Sr$_{2}$Mg$_{3}$Ga$_{2}$ (C2/m) / DFT (r2SCAN) (remark: metallic, and in good metals electrons carry most of the heat) / bulk over shear modulus 1.74 / longitudinal sound speed 4.21 km/s / transverse sound speed 2.40 km/s / mean sound speed 2.67 km/s / Debye temperature 264 K / minimum lattice thermal conductivity 0.55 W/(m K)
Mg$_{6}$Rh$_{5}$In (Immm) / DFT (r2SCAN) (remark: metallic, and in good metals electrons carry most of the heat) / bulk over shear modulus 1.97 / longitudinal sound speed 5.24 km/s / transverse sound speed 2.88 km/s / mean sound speed 3.21 km/s / Debye temperature 384 K / minimum lattice thermal conductivity 0.98 W/(m K)